Simulation summary

Within SevenNet-l3i5 (machine-learned potential), ordered Sc0.5Al0.5N [P3m1] (+2.4% biaxial strain in the (0001) plane, other dimensions held) is found to have an elastic strain energy of 16.15 meV/atom and a mean in-plane normal stress in the tension-positive convention of 8.173 GPa. rutile GeO2 [P42/mnm] (+1.5% biaxial strain in the (100) plane) was studied in optB86b-vdW, where its elastic strain energy equals 4.605 meV/atom and its mean in-plane normal stress in the tension-positive convention equals 5.537 GPa. Within PET-MAD-S 1.6 (machine-learned potential), clausthalite (PbSe) (-1.5% biaxial strain in the (111) plane, other dimensions held) is found to have an elastic strain energy of 4.512 meV/atom and a mean in-plane normal stress in the tension-positive convention of -1.664 GPa. zinc-blende ZnSe [F-43m] (-2.4% uniaxial strain along [001], other dimensions held) was studied in PBEsol, where its elastic strain energy equals 4.500 meV/atom and its uniaxial stress (tension positive) equals -2.277 GPa. Within LDA, ordered Mg0.5Zn0.5O [R-3m] (+1.6% uniaxial strain along [1-100], other dimensions held) is found to have an elastic strain energy of 2.539 meV/atom and a uniaxial stress (tension positive) of 5.413 GPa. zinc-blende ZnS [F-43m] (+1.5% uniaxial strain along [111], other dimensions held) was studied in MACE-MPA-0 (machine-learned potential), where its elastic strain energy equals 1.853 meV/atom and its uniaxial stress (tension positive) equals 1.939 GPa. Within MEAM (force field), L12 Pd3Ti [Pm-3m] (+1.6% uniaxial strain along [001]) is found to have an elastic strain energy of 0.901 meV/atom and a uniaxial stress (tension positive) of 1.251 GPa. ZnCa2N2 [I4/mmm] (+1.6% biaxial strain in the (001) plane) was studied in PET-MAD-S 1.6 (machine-learned potential), where its elastic strain energy equals 4.179 meV/atom and its mean in-plane normal stress in the tension-positive convention equals 2.525 GPa.